When 1T-TaSe₂ in P3̄m1, No. 164 is calculated with SOGGA, the density of states within about 0.4 eV of the Fermi level is 0.495 states/eV per atom.
When Nb₃VW₂ in P3m1, No. 156 is calculated with AM05, the density of states within about 0.4 eV of the Fermi level is 1.027 states/eV per atom.
We ran rVV10 on HfMo₄Se₉Te in P3m1, No. 156 and found that its density of states within about 0.4 eV of the Fermi level is 0.662 states/eV per atom, its shear modulus (Hill average) is 25.25 GPa, its Young's modulus (Hill average) is 63.28 GPa, its elastic constant C11 is 108.4 GPa, its elastic constant C12 is 12.62 GPa and its elastic constant C13 is 27.24 GPa.
We ran AM05 on MnFeAuAl₃ in I4/mmm, No. 139 and found that its density of states within about 0.4 eV of the Fermi level is 0.774 states/eV per atom, its spin polarisation near the Fermi level is -49.97 % and its largest spin moment on one atom is 1.568 μB.
We ran OFR2 on La6BiPSe4 in C2/m and found that its density of states within about 0.4 eV of the Fermi level is 0.515 states/eV per atom.
When Ba₆SrCa₂Zn₃ in Cmm2, No. 35 is calculated with DFT (PBEsol), the density of states within about 0.4 eV of the Fermi level is 1.171 states/eV per atom.
We ran r2SCAN meta-GGA on 1T-SiTe₂ (remark: doubtful) and found that its density of states within about 0.4 eV of the Fermi level is 0.372 states/eV per atom.
We ran HSE06 hybrid DFT on SrNbO2 in R-3m (remark: doubtful: a missing or small moment may come from starting with too little spin, or none) and found that its density of states within about 0.4 eV of the Fermi level is 0.303 states/eV per atom and its highest zone-centre vibration of the computed cell is 472.8 cm⁻¹.
When Sc₃Sb₂Te in Immm, No. 71 is calculated with HSE06 hybrid DFT, the density of states within about 0.4 eV of the Fermi level is 0.342 states/eV per atom.
We ran LAK on Ru₄AlGe₃ in Im3̄m, No. 229 and found that its density of states within about 0.4 eV of the Fermi level is 0.266 states/eV per atom and its energy of mixing from RuAl and RuGe in the Pm-3m structure is -32.68 meV/atom.
When TiAg in P4/mmm, No. 123 is calculated with DFT (PBEsol), the density of states within about 0.4 eV of the Fermi level is 1.190 states/eV per atom and the highest zone-centre vibration of the computed cell is 261.4 cm⁻¹.
When Ti₂Ge₂O₇ in C2/m, No. 12 (at the lattice parameters of Ti₂Si₂O₇) is calculated with AM05, the density of states within about 0.4 eV of the Fermi level is 0.479 states/eV per atom, the spin polarisation near the Fermi level is 83.16 % and the largest spin moment on one atom is 0.861 μB.
We ran DFT (PBEsol) on Eu₃CaMg₂ in P4/mmm, No. 123 and found that its density of states within about 0.4 eV of the Fermi level is 3.135 states/eV per atom, its spin polarisation near the Fermi level is 71.24 %, its highest zone-centre vibration of the computed cell is 185.9 cm⁻¹ and its largest spin moment on one atom is 6.992 μB.
When CaNi₄S₆O₂ in R3̄m, No. 166 is calculated with DFT (PBEsol), the density of states within about 0.4 eV of the Fermi level is 0.566 states/eV per atom, the spin polarisation near the Fermi level is 12.17 %, the shear modulus (Hill average) is 21.76 GPa, the Young's modulus (Hill average) is 57.58 GPa, the elastic constant C11 is 124.1 GPa and the elastic constant C12 is 41.42 GPa.
We ran MS-B86bl on AgPt in P4/mmm, No. 123 (periodic 1/1 multilayer) and found that its density of states within about 0.4 eV of the Fermi level is 0.852 states/eV per atom.
When Ca₂MgZnGa₄Al₂ in C222, No. 21 is calculated with HSE06 hybrid DFT, the density of states within about 0.4 eV of the Fermi level is 0.197 states/eV per atom, the shear modulus (Hill average) is 47.89 GPa, the Young's modulus (Hill average) is 113.3 GPa, the highest zone-centre vibration of the computed cell is 312.6 cm⁻¹, the energy of mixing from CaMgGa2Al and CaZnGa2Al in the I-4m2 structure is 4.314 meV/atom and the Poisson's ratio (Hill average) is 0.183.
We ran OFR2 on Mg₂RuIn₂Ga in C2/m, No. 12 and found that its density of states within about 0.4 eV of the Fermi level is 0.422 states/eV per atom.
We ran r2SCAN meta-GGA on SnPb₅C₂ in I4̄, No. 82 and found that its density of states within about 0.4 eV of the Fermi level is 0.261 states/eV per atom and its highest zone-centre vibration of the computed cell is 428.0 cm⁻¹.
When SnMoTe4 in Pmmn is calculated with DFT-LDA, the density of states within about 0.4 eV of the Fermi level is 0.618 states/eV per atom.
We ran rMS-RPBEl on MgLaZn₂In in F222, No. 22 and found that its density of states within about 0.4 eV of the Fermi level is 0.576 states/eV per atom.
When WSe₂ in P4₂/mnm, No. 136 is calculated with AM05, the density of states within about 0.4 eV of the Fermi level is 0.633 states/eV per atom.
We ran r²SCAN+SOC on Ag₃Au in P6₃/mmc, No. 194 and found that its density of states within about 0.4 eV of the Fermi level is 0.270 states/eV per atom and its energy of mixing from Au and Ag in the P63/mmc structure is -55.09 meV/atom.
We ran DFT-LDA on Ta₂CrRuN₂ in P4mm, No. 99 and found that its density of states within about 0.4 eV of the Fermi level is 0.790 states/eV per atom and its energy of mixing from TaCrN and TaRuN in the P4/nmm structure is 10.59 meV/atom.
We ran r2SCAN meta-GGA on In₃GaNP₂As in Pm, No. 6 and found that its density of states within about 0.4 eV of the Fermi level is 0.031 states/eV per atom, its highest zone-centre vibration of the computed cell is 539.2 cm⁻¹ and its energy of mixing from In4NP2As and Ga4NP2As in the Pmm2 structure is 1.806 meV/atom.